Simulation summary

When the point defect V_O^× in scheelite-type YAsO4 is calculated with HSE06, the change of the net moment by a vacancy is 0.00 μB.
We ran r2SCAN on the point defect V_Cu^× in monoclinic Cu2SiS3 and found that its change of the net moment by a vacancy is 0.00 μB.